Calculated properties

Task: estimate the r2SCAN meta-GGA result for nickel at the Σ13 (510)[001] symmetric tilt boundary of face-centered cubic Cu (substituting for Cu 1.8 Å from the boundary plane, one solute atom per 0.98 nm²) (remark: this method missed its lab check).
Answer: energy change on moving the solute from a substitutional site in bulk Cu to the segregation site 0.01 eV

Q: What does r2SCAN+rVV10 give for interfacial Zn in a coherent heterostructure of Cu(111) and two h-BN layers (one solute atom per 0.66 nm², matched at 1:1 surface cells, rotated by 0°, BN strained by 0.7% and 0.7%) (remark: not checked against measurements; an idealized interface, with no sites tried inside the BN)?
A: The segregation energy at the most stable site, relative to a substitutional site in bulk Cu (negative = favorable segregation) is -0.19 eV.

Q: What does RPBE give for Na at the Cu(111)/TiN(111) coincidence interface with N-terminated TiN (one solute atom per 0.66 nm², matched at 4:3 surface cells, rotated by 30°, TiN strained by -2.4% and -2.4%) (remark: not checked against measurements; an idealized interface, with no sites tried inside the TiN; the two sides sheared, so it depends on the coverage)?
A: The segregation energy at the most stable site, relative to a substitutional site in bulk Cu (negative = favorable segregation) is -1.30 eV.

Task: estimate the r2SCAN meta-GGA result for Nb segregated to the coincidence interface between Cu(111) and Ru(0001) (substituting on the most open Cu site, one solute atom per 0.72 nm², matched at 13:12 surface cells, rotated by 16.1°, Ru strained by -2.7% and -2.7%) (remark: not checked against measurements; an idealized interface, with no sites tried inside the Ru).
Answer: energy change on moving the solute from a substitutional site in bulk Cu to the segregation site -1.38 eV

Q: What does r2SCAN meta-GGA give for Ge at the Cu(111)‖3C-SiC(111) coincidence interface, SiC being Si-terminated (one solute atom per 0.72 nm², matched at 13:9 surface cells, rotated by 13.9°, SiC strained by -1.4% and -1.4%) (remark: not checked against measurements; an idealized interface, with no sites tried inside the SiC)?
A: The segregation energy at the most stable site, relative to a substitutional site in bulk Cu (negative = favorable segregation) is -0.45 eV.

Task: estimate the DFT (PBEsol) result for cobalt at the coincidence-lattice interface of copper (111) with the oxygen-terminated (0001) face of α-phase Al2O3 (one solute atom per 0.72 nm², matched at 13:4 surface cells, rotated by 13.9°, Al2O3 strained by -4.2% and -4.2%) (remark: not checked against measurements; an idealized interface, with no sites tried inside the Al2O3).
Answer: segregation energy at the most stable site, relative to a substitutional site in bulk Cu (negative = favorable segregation) -1.06 eV